With DFT-r2SCAN, we obtain for tetragonal Lu5YPd4 intermetallic (P4/mmm) a largest local moment of 0.35 μB, a spontaneous magnetization of 0.06 T, a magnitude of the spin polarization at the Fermi level of 16 % and an energy advantage of parallel spin alignment over the best alternative arrangement of 12 meV per magnetic atom.

With DFT-r2SCAN, we obtain for monoclinic As1 Cd1 Te3 Tl1 (Pc) a ΔHf of -0.23 eV/atom.

With r2SCAN+rVV10, we obtain for trigonal ZnIn2SnTe4 (zinc indium tin telluride) (P3m1) a magnetic moment per atom of 0.00 Bohr magnetons per atom.

Calculations on trigonal F3 Li7 Mn2 O6 (P-31m) with r2SCAN+U yield a ΔHf of -2.52 eV/atom.

Calculations on IrPS (Pmn21) with DFT-HSE06 yield a theoretical bandgap energy of 2.10 eV.

With HSE06+D3, we obtain for orthorhombic SnSe (tin monoselenide) (Pnma) a theoretical bandgap energy of 0.21 eV. In the lab, it shows a band gap of 0.9 eV (Pnma, indirect).

With DFT-r2SCAN, we obtain for tetragonal Fe2IrZn intermetallic (P4/mmm) a ΔHf of -0.05 eV/atom.

With r2SCAN+rVV10, we obtain for orthorhombic Be2SnF6 (beryllium tin fluoride) (Cmmm) a ¹¹⁹Sn Mössbauer quadrupole splitting ΔEQ of 4.03 mm/s.

Calculations on rhombohedral BaAu4Sb2 (barium gold antimonide) (R-3m) with DFT-r2SCAN yield a magnetic moment per atom of 0.00 Bohr magnetons per atom.

With DFT-HSE06, we obtain for hexagonal H1 Te1 Y1 (P-6m2) a ΔHf of -1.34 eV/atom.

With r2SCAN+rVV10, we obtain for rhombohedral TlInF6 (thallium indium fluoride) (R-3) a highest value of the Brillouin figure n⁷p²/(ρv) of 86.2 10⁻⁹ m² s/kg, a mean refractive index change per unit pressure of 10.85 10⁻³ per GPa, a stress-optical constant C_max of 16.23 per TPa and a max. AOFM for longitudinal acoustic waves of 8.20 10⁻¹⁵ s³/kg.

With r2SCAN+rVV10, we obtain for rhombohedral RbNaF2 (rubidium sodium fluoride) (R-3m) a ΔHf of -2.88 eV/atom.

With a calculation of effective masses (r2SCAN on HSE06's structure, without spin-orbit coupling), we obtain for MgZn2O3 (Cmc21) a lowest hole effective mass in any crystal direction of 2.47 m_e, a largest principal effective mass of holes of 3.28 m_e, a separation ΔE between the top valence band and the next lower band at the hole band edge of 0.02 eV, a minimum interband spacing to the next-higher band over near-edge electron states of 4.40 eV and a minimum splitting between the top two valence bands near the VBM of 0.00 eV.

With r2SCAN, of the electrons alone, at long wavelengths, we obtain for Li2SbAs (P212121) a refractive index of 3.560 and a linear birefringence of 0.493.

With DFT-r2SCAN, we obtain for rhombohedral Cs4CaF6 (cesium calcium fluoride) (R-3m) a magnetic moment per atom of 0.00 Bohr magnetons per atom.

Calculations on GeP2 (P-421m) with DFT-HSE06 yield a theoretical lowest direct bandgap of 2.00 eV.

With derived from r2SCAN and from Eliashberg theory (on PBEsol's linear response), we obtain for cubic ReTc3 intermetallic (Pm-3m) a thermodynamic critical field Hc at 0 K of 299 mT.

With r2SCAN+rVV10, we obtain for monoclinic BeAlF5 (beryllium aluminum fluoride) (Cc) a magnetic moment per atom of 0.00 Bohr magnetons per atom.

With DFT-HSE06, we obtain for antifluorite K2Se (Fm-3m) a theoretical lowest direct bandgap of 3.20 eV.

With rev-vdW-DF2, we obtain for rhombohedral IrTe3 (iridium telluride) (R-3c) a cell volume per atom of 25.1 Å3/atom.

Calculations on Ge2SbTe2 (I4/mmm) with r2SCAN, for the best-conducting or the mean polarisation (remark: above a zero of ε1 at 0.11 eV that is too damped to count) yield an energy ħω_pl of the lowest plasma resonance (highest-conductivity or mean polarisation) of 5.72 eV.

Calculations on tetragonal CsNaCdSe2 (cesium sodium cadmium selenide) (I-4m2) with DFT-r2SCAN yield a high-frequency dielectric constant ε∞ (r2SCAN) of 4.75.

Calculations on orthorhombic K1 Li1 N6 (I222) with the learned potential PET-MAD yield a MLIP energy of the lowest competing structure found relative to the crystal (both relaxed with the same MLIP) of -56 meV/atom.

With DFT-r2SCAN, we obtain for hexagonal KLiGa2As2 (potassium lithium gallium arsenide) (P-6m2) a ΔHf of -0.55 eV/atom.

Calculations on orthorhombic As1 P1 Si1 Zn1 (I2_12_12_1) with r2SCAN+rVV10 with independent particles and HSE06's gap, where absorption reaches 1 per μm (remark: by direct transitions alone, 0.96 eV above the indirect gap) yield a threshold energy hν for an absorption coefficient of 1 per micron of 2.75 eV.

Calculations on orthorhombic LiTlO2 (lithium thallium oxide) (Pnma) with DFT-r2SCAN yield a calculated density of 8.20 g/cm³ and a cohesive energy of 3.61 eV/atom.

With r2SCAN+rVV10, we obtain for HoCuS2 (Pnma) (temperature: 300) a r2SCAN Boltzmann-transport lattice thermal conductivity κl along the best-conducting direction at room temperature of 2.93 W/m-K, a directionally averaged lattice thermal conductivity κl at room temperature for a monoisotopic composition (Peierls–Boltzmann equation, r2SCAN) of 2.33 W/m-K, a proportion of heat-carrying phonon scattering due to four-phonon interactions in an r2SCAN BTE calculation at room temperature of 17 % and a phonon mean free path at which the normalized cumulative κL reaches 0.5 (BTE with r2SCAN, T = 300 K) of 36.4 nm.

With r2SCAN+rVV10, we obtain for triclinic AgAu3O6 (silver gold oxide) (P1) a cell volume per atom of 12.8 Å3/atom.

With crystal optics for second-harmonic generation (r2SCAN+rVV10's bands, shifted to HSE06's gap), we obtain for tetragonal PbBeF4 (lead fluoroberyllate) (I-42m) (wavelength: 1064) a birefringent walk-off at the best phase-matching orientation for a 1064 nm pump of 1.6 °, a Δn at 1064 nm of 0.046 and a shortest phase-matching SHG output wavelength of 349 nm.

Calculations on Sc2CF2 (P-3m1) with r2SCAN, of the electrons alone, at long wavelengths yield a refractive index of 2.532 and a linear birefringence of 0.978.

With an independent-particle absorption spectrum (r2SCAN, shifted to HSE06's gap), we obtain for Cs2TeO3 (P-3) (remark: by direct transitions alone, 0.12 eV above the indirect gap) a threshold energy hν for an absorption coefficient of 1 per micron of 4.85 eV.

With DFT-r2SCAN, we obtain for hexagonal B3 F1 K1 N3 (P-6) a calculated density of 2.11 g/cm³ and a cohesive energy of 6.03 eV/atom.